{"formula": "CHf₄N₃", "sg": "R3̄m", "case": "(112̄0) surface, film thickness 8.0 Å", "xc": "revPBE", "electronic DOS in a window of about ±0.2 eV centered on the Fermi energy [states/eV per atom]": 0.456}
{"formula": "Ni₃Te₂", "sg": "P2₁/m", "case": "(010) surface, film thickness 3.7 Å", "xc": "DFT (PBE)", "electronic DOS in a window of about ±0.2 eV centered on the Fermi energy [states/eV per atom]": 0.861}
{"formula": "ScHfSi", "sg": "P63/mmc", "case": "(11-20) surface, 4.7 Å film", "xc": "optB88-vdW", "electronic DOS in a window of about ±0.2 eV centered on the Fermi energy [states/eV per atom]": 1.233}
{"formula": "PdPt", "case": "(101)-oriented film, slab thickness ca. 14 Å, Miller indices {111} in the underlying cubic lattice, Co substitution at the outermost Pt positions", "xc": "DFT (PBEsol)", "electronic DOS in a window of about ±0.2 eV centered on the Fermi energy [states/eV per atom]": 1.538, "near-E_F spin polarization [%]": -36.38, "largest local magnetic moment (spin contribution) [μB]": 2.129}
{"formula": "fluorite-type AuIn₂", "case": "(111) surface, film thickness 11.6 Å", "xc": "DFT (PBE)", "electronic DOS in a window of about ±0.2 eV centered on the Fermi energy [states/eV per atom]": 0.497}
{"formula": "Pt2Ni3Cu", "sg": "P2/m", "case": "(001) surface, 18.7 Å film", "xc": "DFT (PBE)", "electronic DOS in a window of about ±0.2 eV centered on the Fermi energy [states/eV per atom]": 1.635}
{"formula": "ZrPtSi2", "sg": "Pmn21", "case": "(100) surface, 6.1 Å film", "xc": "DFT (PBEsol)", "electronic DOS in a window of about ±0.2 eV centered on the Fermi energy [states/eV per atom]": 0.498}
{"formula": "C₂NNbZr₂", "sg": "P3̄m1", "xc": "AM05", "electronic DOS in a window of about ±0.2 eV centered on the Fermi energy [states/eV per atom]": 0.261}
{"formula": "Fe2Co", "sg": "Fmmm", "case": "(100) surface, 7.1 Å film", "xc": "DFT (PBE)", "electronic DOS in a window of about ±0.2 eV centered on the Fermi energy [states/eV per atom]": 0.967, "near-E_F spin polarization [%]": -70.09, "largest local magnetic moment (spin contribution) [μB]": 2.943}
{"formula": "MoSi2-type CuHf₂", "case": "(110) surface, film thickness 6.6 Å", "xc": "DFT (PBE)", "electronic DOS in a window of about ±0.2 eV centered on the Fermi energy [states/eV per atom]": 1.254}
{"formula": "ordered Ta₀.₅Nb₀.₅N", "sg": "P6̄m2", "case": "(112̄0) surface, film thickness 7.3 Å", "xc": "vdW-DF-cx", "electronic DOS in a window of about ±0.2 eV centered on the Fermi energy [states/eV per atom]": 0.518}
{"formula": "NiPtZr₂", "sg": "P2₁/m", "xc": "DFT (PBE)", "electronic DOS in a window of about ±0.2 eV centered on the Fermi energy [states/eV per atom]": 0.631}
{"formula": "Al₂CoRu", "sg": "P4/mmm", "case": "(110) surface, film thickness 4.1 Å", "xc": "DFT (PBEsol)", "electronic DOS in a window of about ±0.2 eV centered on the Fermi energy [states/eV per atom]": 1.446}
{"formula": "HfSeTe", "sg": "P3m1", "case": "sheet, 2 layers", "xc": "DFT-LDA", "electronic DOS in a window of about ±0.2 eV centered on the Fermi energy [states/eV per atom]": 0.269}
{"formula": "Cu3Au-type Pt₃Zn", "case": "(111) surface, film thickness 8.9 Å", "xc": "r2SCAN meta-GGA", "electronic DOS in a window of about ±0.2 eV centered on the Fermi energy [states/eV per atom]": 0.832}
{"formula": "Cr3Fe2", "sg": "C2/m", "case": "(100) surface, 17.1 Å film", "xc": "DFT (PBE)", "remark": "doubtful", "electronic DOS in a window of about ±0.2 eV centered on the Fermi energy [states/eV per atom]": 1.071, "near-E_F spin polarization [%]": 13.46, "largest local magnetic moment (spin contribution) [μB]": 1.760}
{"formula": "TaN", "case": "(10-10) film, about 8 Å thick, with V for the outermost Ta", "xc": "DFT (PBE)", "electronic DOS in a window of about ±0.2 eV centered on the Fermi energy [states/eV per atom]": 0.449, "near-E_F spin polarization [%]": 19.02, "largest local magnetic moment (spin contribution) [μB]": 1.247}
{"formula": "AlCuNi", "sg": "I4mm", "xc": "DFT (PBEsol)", "electronic DOS in a window of about ±0.2 eV centered on the Fermi energy [states/eV per atom]": 0.446, "average v_F [10⁵ m/s]": 6.587, "elastic stiffness constant C11 [GPa]": 170.9, "elastic stiffness constant C12 [GPa]": 174.8, "elastic stiffness constant C13 [GPa]": 148.5, "elastic stiffness constant C33 [GPa]": 211.3}
{"formula": "alpha-tungsten disilicide", "case": "(001) surface, film thickness 15.6 Å", "xc": "DFT (PBE)", "electronic DOS in a window of about ±0.2 eV centered on the Fermi energy [states/eV per atom]": 0.350}
{"formula": "hcp lanthanum", "sg": "P6₃/mmc", "case": "(0001) surface, film thickness 18.2 Å", "xc": "r²SCAN+D3(BJ)", "electronic DOS in a window of about ±0.2 eV centered on the Fermi energy [states/eV per atom]": 1.904}
{"formula": "CuO₂Sn", "sg": "P4mm", "xc": "DFT (PBE)", "electronic DOS in a window of about ±0.2 eV centered on the Fermi energy [states/eV per atom]": 0.469, "average v_F [10⁵ m/s]": 3.180}
{"formula": "ordered Zr₀.₅Ti₀.₅N", "sg": "R3̄m", "case": "(112̄0) surface, film thickness 4.6 Å", "xc": "DFT-LDA", "remark": "doubtful", "electronic DOS in a window of about ±0.2 eV centered on the Fermi energy [states/eV per atom]": 0.536}
{"formula": "CrPtTe₂", "sg": "P3̄m1", "case": "(112̄0) surface, film thickness 8.3 Å", "xc": "DFT (PBEsol)", "remark": "doubtful", "electronic DOS in a window of about ±0.2 eV centered on the Fermi energy [states/eV per atom]": 0.723, "near-E_F spin polarization [%]": 11.70}
{"formula": "Rh₂Ru₅", "sg": "C2/m", "case": "(100) surface, film thickness 8.8 Å", "xc": "r2SCAN meta-GGA", "electronic DOS in a window of about ±0.2 eV centered on the Fermi energy [states/eV per atom]": 1.214}